First-principles data

At the r2SCAN meta-GGA level, the (130) surface of Ba3Zn2Al [C2/c] shows a surface energy per unit area of 0.49 J m⁻². At the r2SCAN meta-GGA level, Pd6Ag5Sb(001) surface [Pmmm] shows a surface energy per unit area of 1.19 J m⁻². At the r2SCAN meta-GGA level, the (011) surface of Sc3InO2 [Pmmn] (remark: perhaps lowered by a distortion) shows a surface energy per unit area of 1.21 J m⁻². At the r²SCAN+rVV10 level, Sc4ZrO(11-3) surface [C2/c] shows a surface energy per unit area of 1.61 J m⁻². At the r2SCAN meta-GGA level, C14 FeBe2(11-23) surface shows a surface energy per unit area of 3.09 J m⁻². According to r²SCAN+U, Sr15Co8SnNb8O48(010) surface [C2] (spin-restricted) has a surface energy per unit area of 1.29 J m⁻². According to r2SCAN meta-GGA, Sc2Ir5BeB2(101) surface [P4/mbm] has a surface energy per unit area of 2.56 J m⁻². According to DFT (PBEsol), MgMoN2(10-13) surface [P63/mmc] has a surface energy per unit area of 2.80 J m⁻².